Fe2CoCu (Cmmm) by DFT (PBEsol) → volume 11.0 Å³/atom